At the HSE06 level, O vacancy with added N near the amorphous SiO2/amorphous InGaZnO4 interface (model 2) (2.3 Å into the a-InGaZnO4 from interface 1) (remark: one site in one model; the defect moves or rebonds away from this site; an unsure charge correction; a lower structure may be missing; not checked against measurements) shows a binding energy (positive if bound) relative to a free N atom (Fermi level at the CBM of amorphous InGaZnO4) of 3.59 eV.